DFT results

A sheet of NbSe2 (-2.4% biaxial strain in its plane) was studied in GFN1-xTB (tight binding), where its lowest optical phonon frequency at Γ (imaginary shown as negative) equals 110.9 cm⁻¹.
Within PBEsol, NbTaC2 in R-3m is found to have a D(E) averaged from about 0.2 eV below to about 0.2 eV above E_F of 0.335 states/eV per atom and a mean Fermi speed of 7.540 10⁵ m/s.
Within HSE06, a sheet of Sc2SeTe2 (-1.2% uniaxial strain in its plane, at right angles to a shortest lattice vector) (remark: doubtful) is found to have a VBM depth below vacuum of 5.63 eV.
Within HSE06@PBE, sinoite (N2OSi2) (-0.5% uniaxial strain along [001]) is found to have a theoretical band gap of 6.43 eV.
Within PBEsol, β-AlGaO3 in C2/m is found to have a directionally averaged hole effective mass (harmonic mean) of 4.667 m_e.
Within PET-MAD-S 1.6 (machine-learned potential), Cd3Zn3S4Se2 in P3m1 is found to have a B_0 of 61 GPa.
Within PET-OMat-S (machine-learned potential), Mn in Im-3m (remark: not the ground state) is found to have a C11 of 108.6 GPa, a C12 of 114.0 GPa and a C44 of 109.9 GPa.
MgO2Zn in P-6m2 (+1.6% uniaxial strain along [0001]) was studied in rigid-ion Morse (force field), where its strain energy E_s equals 1.720 meV per atom and its longitudinal stress in uniaxial tension (+) or compression (−) equals 3.026 GPa.
In3GaSe4 in Pm (-2.4% uniaxial strain along [100]) was studied in r2SCAN+D4, where its theoretical E_g (direct) equals 0.883 eV.
BV in Fm-3m was studied in LDA, where its theoretical band gap equals 0.00 eV. Measurements on BV (Cmcm) find a band gap of 0 eV (metallic, no gap).
Within LDA, Pb2Ge2Se3Te3 in Cm (+3% biaxial strain in the (001) plane, other dimensions held) is found to have a D(E) averaged from about 0.2 eV below to about 0.2 eV above E_F of 0.556 states/eV per atom, a strain energy E_s of 15.74 meV per atom and a mean in-plane normal stress in the tension-positive convention of 2.841 GPa.
Ni2In-type Cu2In was studied in PBEsol, where its D(E) averaged from about 0.2 eV below to about 0.2 eV above E_F equals 0.179 states/eV per atom.
SiNb2N3 in P-3m1 was studied in MACE-MPA-0 (machine-learned potential), where its formation energy from the elements equals -0.71 eV per atom.
Within PBE, CrCuFe2Ti4 in R3m is found to have an average volume per atom of 13.5 Å³ per atom.
Within PBEsol, AsNb2O10Ta in Pm (-3% uniaxial strain along [010]) is found to have an average volume per atom of 13.1 Å³ per atom.
Within Tersoff (force field), Ge7Si in Cm (-2% biaxial strain in the (010) plane) is found to have a strain energy E_s of 10.37 meV per atom and a mean in-plane normal stress in the tension-positive convention of -3.846 GPa.